Simulation summary

Al1 Ga2 N4 Sc1 (P2/m, monoclinic) by DFT-PBEsol → CBM effective mass 0.29 m0
LaPtSi3 (I4mm), on the lattice of LaPtGe3 by r2SCAN+SOC → electronic density of states near the Fermi level (within about 0.2 eV) 0.279 states/eV per atom